Computed values

Formula  Symmetry  Method  Remark  Result
rhombohedral La2InGaO6  R-3  hybrid DFT (HSE06)  doubtful: it includes the strain energy of another functional's geometry  ΔH_mix relative to LaGaO3 (R-3c) and LaInO3 (R-3c) 11.79 meV per atom
tetragonal Sc3Co2Sn  P4/mmm  DFT (PBEsol)  -  unit-cell edge length a 3.069 Å; c-axis length 10.85 Å; density 6.035 g/cm³; average nearest-neighbor distance ⟨dNN⟩ 2.725 Å; average distance d_avg from Co to the 13 nearest atoms 2.830 Å